intermetallic Sr4PtPd (C2/m)
functional: PBEsol
mean distance d_avg of the 3 nearest atoms from the Sr site: 2.975 angstrom

strontium zinc oxysulfide (P6_3mc)
functional: r²SCAN
remark: doubtful: two programs disagree under PBEsol
mean distance d_avg of the 3 nearest atoms from the Sr site: 2.395 angstrom